DFT results

DFT-r2SCAN run on Heusler TaCo2Ga (110) surface, 8.3 Å thin film (remark: doubtful) finished: E_vac − EF = 4.61 eV
DFT-r2SCAN run on HfZrIr2Ni2 in Pm, No. 6 finished: V/N = 15.7 A^3/atom
DFT-HSE06 run on double perovskite Ca2CrSbO6 (010) surface, 11.0 Å thin film finished: max. atomic spin moment ms = 2.533 μ_B
DFT-PBEsol run on NbRh in Pmma, (110) surface, 3.7 Å film finished: average DOS within approximately ±0.2 eV of the Fermi level = 0.849 states/eV per atom
DFT-r2SCAN run on SrSO2 in Aea2, No. 41 finished: hole conductivity effective mass (directional harmonic mean) = 1.687 mₑ, VRH shear modulus G = 18.68 GPa, polycrystalline Young's modulus (Hill) = 50.74 GPa, polycrystalline Poisson's ratio ν (Hill average) = 0.358, longitudinal wave speed cL in a polycrystal = 4.691 km/s, isotropic aggregate VS = 2.204 km/s
r²SCAN+D3(BJ) run on MgBi2F12 in P-1 finished: lattice parameter a = 5.035 Å, cell parameter along the b axis = 5.452 Å, c-axis length = 8.666 Å
r²SCAN+rVV10 run on PbBrI (001) surface in Pnma, No. 62, 10.6 Å thin film (remark: doubtful: it includes the strain energy of another functional's geometry) finished: surface energy σ = 0.35 J/m²
DFT-PBEsol run on CrZn4 in I4/m, (110) surface, 12.6 Å film finished: magnetic moment = 0.67 μB per atom
DFT (LDA) run on HfNiGe2 in Pmn21, (100) surface, 7.8 Å film finished: average DOS within approximately ±0.2 eV of the Fermi level = 0.577 states/eV per atom
DFT-PBEsol run on LaY5P2As4 in C2/m finished: V/N = 23.9 A^3/atom
MACE-MPA-0 (machine-learned potential) run on RuCu8 in I4/mmm, No. 139 finished: formation enthalpy = 0.12 eV atom⁻¹
r²SCAN+D3(BJ) run on Mg2Al2S2Se3 in P-3m1, No. 164, freestanding sheet, layer count 1 finished: formation enthalpy = -1.33 eV atom⁻¹
DFT-PBEsol run on InSb2Se in P-1, No. 2 finished: formation enthalpy = -0.16 eV atom⁻¹
r²SCAN+D3(BJ) run on Cu2HgSnS2Se2 in C2, No. 5 finished: computed E_LUMO − E_HOMO = 0.000 eV
DFT-HSE06 run on Ag4Al3 (001) surface in C2/m, No. 12, 13.0 Å thin film finished: E_vac − EF = 3.90 eV
HISS run on Ba4N2HBr (11-20) surface in R-3m, No. 166, 6.0 Å thin film finished: ionization potential (IP) = 2.84 eV
rev-vdW-DF2 run on Hf2V3Rh in R-3m, No. 166, neutral hafnium antisite on the vanadium site (Hf_V), 24-atom simulation cell finished: average DOS within approximately ±0.4 eV of the Fermi level = 0.944 states/eV per atom
LAK run on SiGe in R3, No. 146, neutral hydrogen interstitial (H_i), 48-atom simulation cell finished: computed largest energy gap near the Fermi level = 0.727 eV, computed E_LUMO − E_HOMO = 0.000 eV; vs experiment: Si0.5Ge0.5 (alloy, amorphous): optical gap 1.45 eV (film, hydrogenated a-Si,Ge:H, about 50 at.% Ge, glow discharge, Tauc plot)
r²SCAN+D3(BJ) run on HfZrS2Se2 in C2/m, No. 12, freestanding sheet, 5-layer finished: effective mass of electrons = 0.47 mₑ
MACE-MPA-0 (machine-learned potential) run on Mn2Fe in C2/m, No. 12 finished: V/N = 10.7 A^3/atom
PET-OMat-S+D3(BJ) (machine-learned potential) run on NaAlPb2O6 in R3, neutral Al-on-Pb antisite (site 2 of 2), 40-atom cell, from the pure elements finished: defect formation energy = -2.79 eV
DFT-PBEsol run on double perovskite LiLa2SbO6, neutral hydrogen interstitial (H_i), 40-atom simulation cell finished: total spin moment per cell = 1 μ_B, max. atomic spin moment ms = 0.169 μ_B
AM05 run on BeMg2TeSeS in Cm, No. 8 (remark: doubtful) finished: hole conductivity effective mass (directional harmonic mean) = 0.545 mₑ
GAM run on ScNiSn in Pnma finished: computed VBM–CBM gap = 0.00 eV